Calculated properties

| Crystal | Space group | Method | Crystallographic density Dx [g/cm^3] | Average distance from each atom to its closest neighbor [angstrom] | Length of lattice vector a [angstrom] | Lattice parameter b [angstrom] | c-axis length [angstrom] | Conventional-cell β [°] |
|---|---|---|---|---|---|---|---|---|
| monoclinic As1 Ga2 Sb1 | Cm, #8 | r²SCAN | 5.424 | 2.514 | 15.48 | 4.162 | 7.205 | 117.6 |